Simulation summary

According to HSE06, V_O with added Cl near the a-SiO2/a-InGaZnO4 interface (1.2 Å into the amorphous InGaZnO4 from interface 2) (remark: one site in one model; not checked against measurements) has a binding energy (positive if bound) relative to a free Cl atom (charge +1 before and after) of 3.93 eV, a binding energy (positive if bound) relative to a free Cl atom (charge 0 before and after) of 2.45 eV and a binding energy (positive if bound) relative to a free Cl atom (Fermi level at the CBM of amorphous InGaZnO4) of 3.09 eV.
At the HSE06 level, an O vacancy with added Cl near the interface of amorphous Al2O3 on bixbyite In2O3(001) (1.9 Å into the amorphous Al2O3 from interface 1) (remark: one site in one model; includes a wider rearrangement of the stack; a lower structure may be missing; not checked against measurements) shows a binding energy (positive if bound) relative to a free Cl atom (Fermi level at the VBM of bixbyite In2O3) of -0.86 eV, a binding energy (positive if bound) relative to a free Cl atom (Fermi level at mid-gap of bixbyite In2O3) of 0.44 eV and a binding energy (positive if bound) relative to a free Cl atom (Fermi level at the CBM of bixbyite In2O3) of 1.74 eV.
According to HSE06, V_O with added Cl near the a-Al2O3/a-InGaZnO4 interface (2.0 Å into the amorphous Al2O3 from interface 1) (remark: one site in one model; a lower structure may be missing; not checked against measurements) has a binding energy (positive if bound) relative to a free Cl atom (Fermi level at the VBM of amorphous InGaZnO4) of 0.57 eV, a binding energy (positive if bound) relative to a free Cl atom (Fermi level at mid-gap of amorphous InGaZnO4) of 1.88 eV and a binding energy (positive if bound) relative to a free Cl atom (Fermi level at the CBM of amorphous InGaZnO4) of 3.20 eV.
According to HSE06, an O vacancy with added Cl near the interface of amorphous HfO2 on amorphous In2O3 (6.5 Å into the amorphous In2O3 from interface 1) (remark: one site in one model; a lower structure may be missing; not checked against measurements) has a binding energy (positive if bound) relative to a free Cl atom (Fermi level at the VBM of amorphous In2O3) of 1.31 eV, a binding energy (positive if bound) relative to a free Cl atom (Fermi level at mid-gap of amorphous In2O3) of 2.33 eV and a binding energy (positive if bound) relative to a free Cl atom (Fermi level at the CBM of amorphous In2O3) of 3.35 eV.
At the HSE06 level, a Si dangling bond (backed by three Si, a centre of the Pb family) with added Cl near the interface of SiO2/Si(001) (model 3) (0.9 Å into the Si from interface 1) (remark: one site in one model; the site was built around H, so may be tight; a lower structure may be missing; not checked against measurements) shows a binding energy (positive if bound) relative to a free Cl atom (charge 0 before and after) of 3.82 eV, a binding energy (positive if bound) relative to a free Cl atom (Fermi level at the VBM of Si) of 3.82 eV, a binding energy (positive if bound) relative to a free Cl atom (Fermi level at mid-gap of Si) of 3.82 eV and a binding energy (positive if bound) relative to a free Cl atom (Fermi level at the CBM of Si) of 3.54 eV.
According to HISS, a Ga dangling bond (backed by three N) with added Cl near the interface of Al2SiO5 on GaN(0001) (0.8 Å into the GaN from interface 1, the Ga face, (0001), of GaN against Al2SiO5) (remark: one site in one model; the site was built around H, so may be tight; a lower structure may be missing; the passivant also bonds to other atoms; includes a wider rearrangement of the stack; not checked against measurements) has a binding energy (positive if bound) relative to a free Cl atom (Fermi level at the VBM of GaN) of 1.15 eV.
According to HSE06, a Si dangling bond (backed by three Si, a centre of the Pb family) with added Cl near the interface of Si4O5N2 on (001)-oriented Si (0.9 Å into the Si from interface 1) (remark: one site in one model; the site was built around H, so may be tight; a lower structure may be missing; not checked against measurements) has a binding energy (positive if bound) relative to a free Cl atom (charge 0 before and after) of 2.24 eV, a binding energy (positive if bound) relative to a free Cl atom (Fermi level at the VBM of Si) of 2.24 eV, a binding energy (positive if bound) relative to a free Cl atom (Fermi level at mid-gap of Si) of 2.24 eV and a binding energy (positive if bound) relative to a free Cl atom (Fermi level at the CBM of Si) of 2.19 eV.
According to HSE06, V_O with added Cl near the a-Al2O3/a-In3GaZn2O8 interface (0.4 Å into the amorphous Al2O3 from interface 1) (remark: one site in one model; not checked against measurements) has a binding energy (positive if bound) relative to a free Cl atom (charge +1 before and after) of 5.01 eV.
At the HISS level, a Si dangling bond (backed by two O and one Si) with added Cl near the interface of SiO2 on Si0.75Ge0.25(110) strained to Si (1.4 Å into the amorphous SiO2 from interface 1) (remark: one site in one model; the site was built around H, so may be tight; a lower structure may be missing; not checked against measurements) shows a binding energy (positive if bound) relative to a free Cl atom (charge 0 before and after) of 4.13 eV, a binding energy (positive if bound) relative to a free Cl atom (Fermi level at the VBM of Si0.75Ge0.25) of 3.64 eV, a binding energy (positive if bound) relative to a free Cl atom (Fermi level at mid-gap of Si0.75Ge0.25) of 4.13 eV and a binding energy (positive if bound) relative to a free Cl atom (Fermi level at the CBM of Si0.75Ge0.25) of 4.13 eV.